{"formula": "InAl₃P₂As₂", "sg": "P3m1", "case": "v(As)× (next to 3 Al and 1 In), 72-atom host supercell, chemical potentials taken from the elemental phases", "xc": "HSE06 hybrid DFT", "remark": "doubtful: it includes the strain energy of another functional's geometry", "energy of formation [eV]": 4.3}
{"formula": "Al₃PAs₂", "sg": "Pm", "case": "Te(P) (site 1 of 2), 1 out of 8", "xc": "r2SCAN+D3(BJ)+SOC", "remark": "doubtful: the k-mesh, or the interpolation on it, may be too coarse", "energy of substitution [eV]": 1.5}